Calculated properties

CuAg₂Al (space group I4/mmm, no. 139) / optB88-vdW / formation enthalpy -0.02 eV atom⁻¹
AlSnSe₃ (space group P3̄1m, no. 162) / rMS-RPBEl (remark: doubtful: it includes the strain energy of another functional's geometry) / formation enthalpy -0.44 eV atom⁻¹
RuNi₃ (space group I4/mmm, no. 139) / r²SCAN+rVV10 / formation enthalpy 0.14 eV atom⁻¹
ZrTi3F8 (space group R3m) / rVV10 / formation enthalpy -2.96 eV atom⁻¹
K6OTe2 (space group Fm-3m) / MACE-MPA-0 (machine-learned potential) / formation enthalpy -1.03 eV atom⁻¹
NaAuC₂ (space group P4/mmm, no. 123) / DFT-PBEsol / formation enthalpy 0.34 eV atom⁻¹
Al₂B (space group P3̄m1, no. 164) / hybrid DFT (HSE06) / formation enthalpy 0.01 eV atom⁻¹
Hg3Se2Te (space group Imm2) / PET-MAD-S 1.6 (machine-learned potential) / formation enthalpy -0.24 eV atom⁻¹
CrNi (space group P4/mmm) / MS2 / formation enthalpy 0.16 eV atom⁻¹
Sc₄SnC₂Sb (space group P6̄m2, no. 187) / DFT-PBEsol / formation enthalpy -0.79 eV atom⁻¹
In₇N₂P₅ (space group R3m, no. 160) / optB88-vdW (remark: doubtful: it includes the strain energy of another functional's geometry) / formation enthalpy -0.04 eV atom⁻¹
HfZrCu (space group P4/mmm, no. 123) / r²SCAN+rVV10 / formation enthalpy -0.14 eV atom⁻¹
Al7N2P4As (space group R3m) / r²SCAN+D3(BJ)-ATM / formation enthalpy -0.66 eV atom⁻¹
RuNO2F6 (space group Cmmm) / DFT (LDA) / formation enthalpy -1.67 eV atom⁻¹
Ta₆CN₅ (space group Amm2, no. 38) / DFT (r2SCAN) / formation enthalpy -1.22 eV atom⁻¹
GaBP2 (space group P-4m2) / DFT-PBEsol / formation enthalpy -0.21 eV atom⁻¹
FrCsTiCl6 (space group F-43m) / optB86b-vdW (remark: doubtful: it includes the strain energy of another functional's geometry) / formation enthalpy -2.07 eV atom⁻¹
RhAl₃ (space group Cmcm, no. 63) / TPSS / formation enthalpy -0.63 eV atom⁻¹
GaAlS₃ (space group Cc, no. 9) / r²SCAN+D3(BJ)-ATM / formation enthalpy -1.09 eV atom⁻¹
FeC₂N₂S₂ (space group P1̄, no. 2) / BEEF-vdW / formation enthalpy 0.12 eV atom⁻¹
CaZrIr₂ (space group P4/mmm, no. 123) / MS0 / formation enthalpy -0.54 eV atom⁻¹
WTaNbMo₃ (space group Cmm2, no. 35) / vdW-DF3-opt2 / formation enthalpy -0.07 eV atom⁻¹
BaZrP2O8 (space group P-3m1) / SCAN / formation enthalpy -3.17 eV atom⁻¹
HfZrAu8 (space group P4/m) / hybrid DFT (HSE06) / formation enthalpy -0.43 eV atom⁻¹